Simulation summary

With DFT (PBEsol), we obtain for BaCoTaO5 (C2/c) an atomic volume of 14 A^3/atom.
Calculations on C5Hf4Zr (I4/m) with PET-OMat-S (machine-learned potential) yield an atomic volume of 13 A^3/atom.
With DFT (PBEsol), we obtain for FrGaS2 (C2/c) an atomic volume of 31 A^3/atom.
Calculations on Ga2In3P3Sb2 (F222) with PET-OMat-S (machine-learned potential) yield an atomic volume of 28 A^3/atom.
Calculations on Co12HfSi8Ti (P-6m2) with r²SCAN+rVV10 yield an atomic volume of 11 A^3/atom.
Calculations on BrCu2Ga4IS6 (P1) with r2SCAN meta-GGA yield an atomic volume of 22 A^3/atom.
With DFT (PBEsol), we obtain for CoRh3Sb8 (P1) an atomic volume of 21 A^3/atom.
With HSE06 hybrid DFT, we obtain for Al3As2Ga2PSb2 (C2) an atomic volume of 25 A^3/atom.
With PET-OMat-S (machine-learned potential), we obtain for Nb5Ta4 (P-3m1) an atomic volume of 18 A^3/atom.
With DFT (PBEsol), we obtain for CsKS (P4/nmm) an atomic volume of 35 A^3/atom.
With PET-MAD-S 1.6 (machine-learned potential), we obtain for As2MoNb (Pc) an atomic volume of 17 A^3/atom.
With r2SCAN meta-GGA, we obtain for Mo12Pb3Rh (Fm-3) an atomic volume of 17 A^3/atom.
Calculations on Cu4In4S4Se3Te (P1) with B3LYP+SOC yield an atomic volume of 25 A^3/atom.
Calculations on Sc6GeTe4S (C2/m) with PET-OMat-S (machine-learned potential) yield an atomic volume of 24 A^3/atom.
Calculations on Cu2Ga2MgSc (P-3m1) with r2SCAN meta-GGA yield an atomic volume of 16 A^3/atom.
With EAM (force field), we obtain for AuW (Pm-3m) an atomic volume of 17 A^3/atom.
With GAM, we obtain for Zr3Ni4Bi2Sb2 (I-42m) an atomic volume of 21 A^3/atom.
With r²SCAN+rVV10, we obtain for Br4I2PbTh (Cc) an atomic volume of 39 A^3/atom.
With rev-vdW-DF2, we obtain for I2OY2 (C2/m) an atomic volume of 29 A^3/atom.
Calculations on Nb3O8V (C2/m) with DFT (PBEsol) yield an atomic volume of 13 A^3/atom.
Calculations on Au2Ca2GaMg3 (Cm) with SevenNet-0 (machine-learned potential) yield an atomic volume of 23 A^3/atom.
Calculations on Bi4S2Sb2Se4Te3 (P-1) with HSE06+D3 yield an atomic volume of 30 A^3/atom.
Calculations on O10Sn3Zn2Zr (Cm) with HSE06 hybrid DFT yield an atomic volume of 13 A^3/atom.
With WC, we obtain for AlAs2Ga2InP2 (Pm) an atomic volume of 23 A^3/atom.